Calculated properties

[r2SCAN+rVV10] Au2 Cs2 Np1 Te4 (space group C2/m): shortest Au–Te distance = 2.67 angstrom, shortest Np–Te distance = 3.13 angstrom, shortest Cs–Te distance = 3.88 angstrom
[r²SCAN] F6 Mg1 Sn1 (space group R-3): in-plane (ab) hole effective mass = 12 m0, hole mass parallel to the c-axis = 8.8 m0
[r²SCAN] K1 O2 Rb1 Tl2 (space group Cm): V_zz at the Rb nucleus = 2.87 ×10²¹ V/m², electric field gradient asymmetry η at the rubidium nucleus = 1, absolute value of eQV_zz/h at the rubidium nucleus = 9.27 MHz, highest ν_NQR(Rb) = 5.35 MHz, V_zz at the K nucleus = -0.94 ×10²¹ V/m², electric field gradient asymmetry η at the potassium nucleus = 0.07
[r²SCAN] Sr4Au2N (space group I4/mmm): mean Sr Bader volume = 21.4 Å³, mean Au Bader volume = 50.2 Å³, mean N Bader volume = 20.0 Å³
[r2SCAN+rVV10] Ga2 Hg1 S1 Te3 (space group P1): E above hull = 33 meV per atom, cohesive energy = 2.90 eV per atom, density = 6.06 g/cm^3, formation energy with SOC = -0.411 eV per atom
[r2SCAN shifted to the HSE06 gap + spin-orbit coupling] I4 Pb1 Ra1 (space group C2/m): threshold energy for direct absorption of 1 per micrometer = 2.89 eV, calculated blueshift of the absorption onset from the bandgap = 0.16 eV, threshold energy for direct absorption of 10 per micrometer = 3.20 eV, coefficient of direct absorption for 589 nm light = 0.00 per μm, ideal solar conversion efficiency of a 0.5 micron thick PV cell without phonon-assisted absorption = 5.5 %
[r²SCAN] Cu2 Pd5 Te1 (space group I4/mmm): Pd 4d PDOS per atom integrated over occupied states = 9.4, palladium 4d band centre (filled states only, Fermi level at zero) = -2.72 eV, Cu 3d PDOS per atom integrated over occupied states = 9.8, copper 3d band centre (filled states only, Fermi level at zero) = -2.09 eV, Te 5s PDOS per atom integrated over occupied states = 1.7, tellurium 5s band centre (filled states only, Fermi level at zero) = -12.89 eV
[r2SCAN+rVV10] C17H16AgClN2 (space group P-1): shortest C–H distance = 1.08 angstrom, shortest C–N distance = 1.35 angstrom, minimum C–C interatomic distance = 1.36 angstrom, shortest Ag–C distance = 2.07 angstrom, shortest Ag–Cl distance = 2.38 angstrom
[r²SCAN] Sc5Au4Sn (space group P4/mmm): N(E_F) with SOC = 0.68 per eV per atom
[r²SCAN] In3 Mg4 Pt2 (space group C2/m): plasma frequency = 4.94 eV, root mean square (RMS) electron velocity on the Fermi surface = 8.51 ×10⁵ m/s, ρλ = 18.3 ×10⁻¹⁶ Ω m², minimum plasma frequency = 3.99 eV, plasma frequency along the direction where it is highest = 5.63 eV, ρλ along the most favorable axis = 14.8 ×10⁻¹⁶ Ω m²
[r²SCAN] Ga1 I4 V1 (space group P2/m): molecular-field ordering temperature = 329 K, Curie–Weiss temperature = 326 K, energy span of the magnon dispersion = 120 meV
[r²SCAN] Mo2 S3 (space group P21/m): volume-normalized absorption cross section of a small nanosphere in water (400–700 nm) = 9.7 μm²/μm³, volume-normalized absorption cross section of a small nanosphere in water (700–1350 nm) = 5.6 μm²/μm³